Calculated properties

Si dangling bond (backed by three O) with As in place of the Si near the interface of SiO2 on Si0.75Ge0.25(001) strained to Si, a-SiO$_2$ side of interface 2, d = 3.6 Å
functional: HSE
remark: one site in one model; not checked against measurements
passivation reaction energy (negative if exothermic) exchanging atoms with grey As and Si (Fermi level at mid-gap of Si0.75Ge0.25): 1.78 eV